First-principles data

Task: estimate the Boltzmann equation in r2SCAN, with In's mass set to 24.3 result for Mg3In2S6 (C2/m) (temperature: 300, grain: 20, mass of: In, mass: 24.3).
Answer: mean LTC at 300 K and 20 nm grain size from BTE calculations with the r2SCAN meta-GGA after changing one element's atomic mass 1.77 W/m-K